With r2SCAN+rVV10, we obtain for the MgCa₃Te₄ (001) surface [P4/mmm] (CaTe-terminated, with CaTe and CaTe beneath, from the bulk band edges) an ionization potential of 4.60 eV.